crystal; case; theory; remark; result
free pair of neutral carbon and strontium atoms; lowest electronic state found, spin-unrestricted; scalar-relativistic r2SCAN; -; "net unpaired electron count at an internuclear distance of 1 Å 0.00; net unpaired electron count at an internuclear distance of 1.1 Å 0.00; net unpaired electron count at an internuclear distance of 1.2 Å 0.00; net unpaired electron count at an internuclear distance of 1.3 Å 0.00; net unpaired electron count at an internuclear distance of 1.4 Å 0.00; net unpaired electron count at an internuclear distance of 1.5 Å 0.00"
free pair of neutral selenium and bromine atoms; lowest electronic state found, spin-unrestricted; scalar-relativistic r2SCAN; -; "net unpaired electron count at an internuclear distance of 0.7 Å 1; net unpaired electron count at an internuclear distance of 0.8 Å 1; net unpaired electron count at an internuclear distance of 0.9 Å 1; net unpaired electron count at an internuclear distance of 1 Å 1; net unpaired electron count at an internuclear distance of 1.1 Å 1; net unpaired electron count at an internuclear distance of 1.2 Å 1"
an isolated pair of neutral Co and Zn atoms; lowest electronic state found, spin-unrestricted; scalar-relativistic Hartree-Fock; unlike r2SCAN's; "net unpaired electron count at an internuclear distance of 0.8 Å 5; net unpaired electron count at an internuclear distance of 1 Å 3; net unpaired electron count at an internuclear distance of 1.2 Å 3; net unpaired electron count at an internuclear distance of 1.3 Å 3; net unpaired electron count at an internuclear distance of 2 Å 5"
free pair of neutral chromium and strontium atoms; lowest electronic state found, spin-unrestricted; scalar-relativistic PBE0; unlike r2SCAN's; "net unpaired electron count at an internuclear distance of 1.2 Å 2; net unpaired electron count at an internuclear distance of 1.3 Å 2; net unpaired electron count at an internuclear distance of 1.4 Å 2; net unpaired electron count at an internuclear distance of 1.5 Å 2; net unpaired electron count at an internuclear distance of 1.6 Å 2; net unpaired electron count at an internuclear distance of 2.2 Å 6"
free pair of neutral gallium and osmium atoms; lowest electronic state found, spin-unrestricted; scalar-relativistic r2SCAN; -; "net unpaired electron count at an internuclear distance of 1.4 Å 3; net unpaired electron count at an internuclear distance of 1.5 Å 3; net unpaired electron count at an internuclear distance of 1.6 Å 3; net unpaired electron count at an internuclear distance of 1.8 Å 3; net unpaired electron count at an internuclear distance of 2 Å 3; net unpaired electron count at an internuclear distance of 2.2 Å 3"
free pair of neutral phosphorus and nickel atoms; lowest electronic state found, spin-unrestricted; scalar-relativistic LDA; unlike r2SCAN's; "net unpaired electron count at an internuclear distance of 0.8 Å 1; net unpaired electron count at an internuclear distance of 1.3 Å 1"
free pair of neutral sodium and arsenic atoms; lowest electronic state found, spin-unrestricted; scalar-relativistic r2SCAN; -; "net unpaired electron count at an internuclear distance of 1.2 Å 0.00; net unpaired electron count at an internuclear distance of 1.3 Å 0.00; net unpaired electron count at an internuclear distance of 1.4 Å 0.00; net unpaired electron count at an internuclear distance of 1.5 Å 0.00; net unpaired electron count at an internuclear distance of 1.6 Å 2; net unpaired electron count at an internuclear distance of 1.8 Å 2"